Simulation summary

Compound & Symmetry & Case & Functional & Result & expt. \\
\hline
Mo6CoPt & Pm-3 & - & MACE-MPA-0 (machine-learned potential) & Voigt–Reuss–Hill shear modulus 77.82 GPa; Young's modulus (Voigt–Reuss–Hill average) 213.3 GPa; C$_{11}$ 436.9 GPa; C$_{12}$ 193.0 GPa; C$_{44}$ 57.15 GPa; Hill-averaged Poisson ratio 0.370 & - \\
CuIr & P-6m2, no. 187 & - & SevenNet-0 (machine-learned potential) & Voigt–Reuss–Hill shear modulus 68.38 GPa; Young's modulus (Voigt–Reuss–Hill average) 188.7 GPa; C$_{11}$ 405.0 GPa; C$_{12}$ 272.7 GPa; C$_{13}$ 177.2 GPa; C$_{33}$ 337.8 GPa & - \\
ordered PbS$_{0.4}$Se$_{0.4}$Te$_{0.2}$ & R-3m, no. 166 & - & PET-OMat-S (machine-learned potential) & Voigt–Reuss–Hill shear modulus 23.47 GPa; Young's modulus (Voigt–Reuss–Hill average) 60.07 GPa; C$_{11}$ 75.04 GPa; C$_{12}$ 26.36 GPa; C$_{13}$ 35.73 GPa; C$_{33}$ 63.79 GPa & - \\
ordered CdSe$_{0.5}$Te$_{0.5}$ & R3m, no. 160 & - & MACE-MPA-0 (machine-learned potential) & Voigt–Reuss–Hill shear modulus 12.93 GPa; Young's modulus (Voigt–Reuss–Hill average) 34.68 GPa; C$_{11}$ 58.37 GPa; C$_{12}$ 27.51 GPa; C$_{13}$ 23.03 GPa; C$_{33}$ 63.34 GPa & - \\
BAl4As3Sb2 & R3m & - & PET-OMat-S (machine-learned potential) & Voigt–Reuss–Hill shear modulus 30.56 GPa; Young's modulus (Voigt–Reuss–Hill average) 78.38 GPa; C$_{11}$ 94.86 GPa; C$_{12}$ 38.11 GPa; C$_{13}$ 35.91 GPa; C$_{33}$ 136.7 GPa & - \\
Al$_3$N$_8$V$_3$ & P-6, no. 174 & - & MACE-MPA-0 (machine-learned potential) & Voigt–Reuss–Hill shear modulus 38.21 GPa; Young's modulus (Voigt–Reuss–Hill average) 104.8 GPa; C$_{11}$ 176.6 GPa; C$_{12}$ 120.4 GPa; C$_{13}$ 91.76 GPa; C$_{33}$ 259.4 GPa & - \\
CoCu & P-6m2, no. 187 & - & PET-OMat-S (machine-learned potential) & Voigt–Reuss–Hill shear modulus 65.13 GPa; Young's modulus (Voigt–Reuss–Hill average) 173.4 GPa; C$_{11}$ 289.4 GPa; C$_{12}$ 158.7 GPa; C$_{13}$ 88.16 GPa; C$_{33}$ 294.5 GPa & - \\
ScAlO3 & R3m & - & MACE-MPA-0 (machine-learned potential) & Voigt–Reuss–Hill shear modulus 96.53 GPa; Young's modulus (Voigt–Reuss–Hill average) 248.1 GPa; C$_{11}$ 314.4 GPa; C$_{12}$ 141.0 GPa; C$_{13}$ 136.4 GPa; C$_{33}$ 279.8 GPa & ScAlO3 (perovskite, Pnma): shear modulus 140 GPa (isotropic aggregate value) \\
Bi$_2$O$_6$PbZr & R3, no. 146 & - & MACE-MPA-0+D3(BJ) (machine-learned potential) & Voigt–Reuss–Hill shear modulus 17.97 GPa; Young's modulus (Voigt–Reuss–Hill average) 49.93 GPa; C$_{11}$ 142.4 GPa; C$_{12}$ 117.7 GPa; C$_{13}$ 50.30 GPa; C$_{33}$ 65.85 GPa & - \\
CdZnO2 & P3m1 & - & BLYP & Voigt–Reuss–Hill shear modulus 29.25 GPa; Young's modulus (Voigt–Reuss–Hill average) 79.63 GPa; C$_{11}$ 129.5 GPa; C$_{12}$ 72.06 GPa; C$_{13}$ 72.88 GPa; C$_{33}$ 173.3 GPa & - \\
ordered GeS$_{0.2}$Te$_{0.8}$ & I4/mmm, no. 139 & - & PET-OMAD-S (machine-learned potential) & Voigt–Reuss–Hill shear modulus 22.58 GPa; Young's modulus (Voigt–Reuss–Hill average) 59.27 GPa; C$_{11}$ 93.72 GPa; C$_{12}$ 58.26 GPa; C$_{13}$ 6.95 GPa; C$_{33}$ 142.6 GPa & - \\
Sn2SSe & P4/mmm & on the lattice of Cd2SSe & PW91 & Voigt–Reuss–Hill shear modulus 37.57 GPa; Young's modulus (Voigt–Reuss–Hill average) 101.0 GPa; C$_{11}$ 159.5 GPa; C$_{12}$ 136.9 GPa; C$_{13}$ 27.95 GPa; C$_{33}$ 270.5 GPa & - \\
beta-MoSi$_2$ & P6$_2$22, no. 180 & - & DFT (LDA) & Voigt–Reuss–Hill shear modulus 162.7 GPa; Young's modulus (Voigt–Reuss–Hill average) 394.3 GPa; C$_{11}$ 446.7 GPa; C$_{12}$ 84.50 GPa; C$_{13}$ 134.9 GPa; C$_{33}$ 454.0 GPa & MoSi2 (I4/mmm): Young's modulus 407 GPa; MoSi2 (tetragonal, I4/mmm): shear modulus 164.8 GPa (sample density 5.991 g/cm3, about 96% dense) \\
ordered Si$_{0.5}$Sn$_{0.5}$ & Pm-3m, no. 221 & - & GFN1-xTB (tight binding) & Voigt–Reuss–Hill shear modulus 26.64 GPa; Young's modulus (Voigt–Reuss–Hill average) 75.70 GPa; energy relative to the P3m1 phase -111.6 meV per atom; Hill-averaged Poisson ratio 0.421 & - \\
Cd$_4$MnTe$_5$ & Imm2, no. 44 & - & MACE-MPA-0 (machine-learned potential) & Voigt–Reuss–Hill shear modulus 12.64 GPa; Young's modulus (Voigt–Reuss–Hill average) 33.89 GPa; Hill-averaged Poisson ratio 0.340; longitudinal wave velocity of the polycrystalline aggregate 3.149 km s⁻¹; shear sound speed (polycrystalline) 1.549 km s⁻¹; Debye temperature from elastic constants 156.8 K & - \\
O$_6$PbSrTi$_2$ & Pmm2, no. 25 & - & DFT-PBE & Voigt–Reuss–Hill shear modulus 39.60 GPa; Young's modulus (Voigt–Reuss–Hill average) 97.11 GPa; Hill-averaged Poisson ratio 0.226; longitudinal wave velocity of the polycrystalline aggregate 4.388 km s⁻¹; shear sound speed (polycrystalline) 2.611 km s⁻¹ & - \\
MnFe2Pd9 & P4/mmm & - & MACE-MPA-0 (machine-learned potential) & Voigt–Reuss–Hill shear modulus 71.29 GPa; Young's modulus (Voigt–Reuss–Hill average) 186.2 GPa; C$_{11}$ 218.7 GPa; C$_{12}$ 130.6 GPa; C$_{13}$ 131.2 GPa; C$_{33}$ 214.8 GPa & - \\
ordered Ta$_{0.5}$Nb$_{0.5}$N & P4/mmm, no. 123 & - & SevenNet-l3i5 (machine-learned potential) & Voigt–Reuss–Hill shear modulus 31.42 GPa; Young's modulus (Voigt–Reuss–Hill average) 91.27 GPa; C$_{11}$ 368.5 GPa; C$_{12}$ 366.8 GPa; C$_{13}$ 219.6 GPa; C$_{33}$ 541.3 GPa & - \\
KLi2AuO2 & P1 & - & MACE-MPA-0 (machine-learned potential) & Voigt–Reuss–Hill shear modulus 12.34 GPa; Young's modulus (Voigt–Reuss–Hill average) 32.37 GPa; highest Γ-point phonon frequency of the simulation cell 691.6 cm-1; relative energy vs. I4mm ordering 22.81 meV per atom & - \\
orthorhombic Li$_2$NiO$_2$ & - & - & DFT-PBEsol & Voigt–Reuss–Hill shear modulus 54.16 GPa; Young's modulus (Voigt–Reuss–Hill average) 138.8 GPa; Hill-averaged Poisson ratio 0.281; longitudinal wave velocity of the polycrystalline aggregate 6.847 km s⁻¹; shear sound speed (polycrystalline) 3.779 km s⁻¹ & - \\
LuO$_3$Y & P3m1, no. 156 & - & MACE-MPA-0 (machine-learned potential) & Voigt–Reuss–Hill shear modulus 49.00 GPa; Young's modulus (Voigt–Reuss–Hill average) 133.0 GPa; C$_{11}$ 263.8 GPa; C$_{12}$ 148.3 GPa; C$_{13}$ 104.1 GPa; C$_{33}$ 191.8 GPa & - \\
orthorhombic GeSe & - & - & rev-vdW-DF2 & Voigt–Reuss–Hill shear modulus 18.50 GPa; Young's modulus (Voigt–Reuss–Hill average) 45.87 GPa; Hill-averaged Poisson ratio 0.240 & - \\
Co$_3$MoRu$_3$Ti & P4mm, no. 99 & - & MACE-MPA-0 (machine-learned potential) & Voigt–Reuss–Hill shear modulus 99.96 GPa; Young's modulus (Voigt–Reuss–Hill average) 261.7 GPa; C$_{11}$ 318.2 GPa; C$_{12}$ 168.9 GPa; C$_{13}$ 192.1 GPa; C$_{33}$ 313.4 GPa & - \\
Al2SiO5 & C2/c & - & PET-MAD-S 1.6+D3(BJ) (machine-learned potential) & Voigt–Reuss–Hill shear modulus 156.1 GPa; Young's modulus (Voigt–Reuss–Hill average) 387.1 GPa; energy relative to the P-1 phase 76.40 meV per atom & Al2SiO5 (sillimanite, Pnma): shear modulus 91.5 GPa (298 K, Voigt-Reuss-Hill average), Young's modulus 236 GPa (single crystal, isotropic average) \\